tungsten-bronze-type K3Li2Nb5O15: theory against experiment

Density. In the lab it is 4.3 g/cm³ (tungsten bronze, single crystal). Calculations give 4.27 g/cm³ with r2SCAN.

Band gap. In the lab it is 3.2 eV (298 K). Calculations give 3.19 eV with r2SCAN and 4.16 eV with HSE06.